formula	space group	functional	result
AlGaGe$_{2}$S$_{6}$	P312	r²SCAN+D3(BJ)	V/N 20 Å³/atom
AuAg2In	I-4m2	HISS	N(E) within ~0.2 eV of E$_{F}$ 0.230 states/eV per atom; mean carrier speed at the Fermi energy 15.94 10⁵ m/s
Mg$_{8}$YZn$_{4}$	C2/m	HISS	N(E) within ~0.4 eV of E$_{F}$ 0.269 states/eV per atom
MoSn$_{2}$O$_{6}$	P4$_{2}$/mnm	MACE-MPA-0 (machine-learned potential)	V/N 12 Å³/atom